DFT results

When the dissociation of adsorbed CH2CH into adsorbed CH2C and H on Ru(10-15) is calculated with harmonic transition-state theory on rev-vdW-DF2 (remark: this method missed its lab check on barriers), the log10 of the forward rate constant in s⁻¹ at 200 °C is 10.0, the log10 of the forward rate constant in s⁻¹ at 300 °C is 10.6, the log10 of the forward rate constant in s⁻¹ at 400 °C is 11.0 and the log10 of the reverse rate constant in s⁻¹ at 300 °C, per site at unit coverages is 4.1.